DFT results

Crystal, Case, Method, Density of states within about 0.2 eV of the Fermi level [states/eV per atom], Mean Fermi velocity [10⁵ m/s], Energy relative to the unstrained cell [meV/atom], Shear stress [GPa]
hexagonal MgB2, applied [1-100]–[11-20] shear of +1.5%, GGA-PBEsol, 0.233, 8.415, 1.194, 2.735